{"compound": "ZrGa2", "space_group": "P6/mmm", "system": "+1.5% shear strain between [0001] and [11-20]", "method": "LDA", "near-Fermi-level density of states (DOS, window half-width ≈ 0.2 eV) [states/eV per atom]": 0.178, "strain energy Es [meV atom⁻¹]": 1.133, "τ_shear [GPa]": 1.440}
{"compound": "CoB2", "space_group": "Pmmn", "method": "GGA-PBEsol", "near-Fermi-level density of states (DOS, window half-width ≈ 0.2 eV) [states/eV per atom]": 0.641}